compound	space group	system	method	result	observed
Ga5Bi2	R-3m	-	r²SCAN+D4	ωp (maximum over directions) 9.01 eV; ρλ product 9.4 10⁻¹⁶ Ω m²; best-axis resistivity scaling figure of merit ρ0 × λ 7.2 10⁻¹⁶ Ω m²; resistivity × electron MFP, worst axis 24.0 10⁻¹⁶ Ω m²	-
Mg2ThSiN4	P3121	-	r2SCAN	calculated minimum vertical gap between the valence and conduction bands 3.03 eV	-
crystalline borazine (B3H6N3)	-	-	r²SCAN+rVV10	calculated density 1.23 g/cc; energy relative to competing phases 125 meV per atom; cohesive energy (E_coh) 4.52 eV atom⁻¹	density 1.115 g/cm³ (tetragonal, 115 K, calculated from lattice parameters)
Ga5Ta2Zn	P-4m2	(110)-oriented surface	r2SCAN	surface energy σ 1.68 J/m2	-
C3Ga2V5	R-3m	(01-12)-oriented surface	r2SCAN	surface energy σ 2.05 J/m2	-
BBeGaO4	R3	temperature: 300	Boltzmann equation in r²SCAN	average κL at room temperature (BTE, r2SCAN) 21.98 W/m-K; 300 K lattice thermal conductivity (LTC) in the lowest-κ direction from r2SCAN Boltzmann transport calculations 18.61 W/m-K; lattice thermal conductivity anisotropy ratio κ_max/κ_min at room temperature (BTE, r2SCAN) 1.54; ⟨Γ/ω⟩ (phonon BTE, r2SCAN, 300 K) 0.58 %; wave-like tunneling fraction of the lattice thermal conductivity at room temperature from the Boltzmann transport equation with r2SCAN 1.80 %	-
IrLaNdO6Rh	Cm	(010)-oriented surface	r2SCAN	electron work function 2.88 eV	-
InAlSb2	I-42d	-	r²SCAN+rVV10	calculated bandgap 1.09 eV	-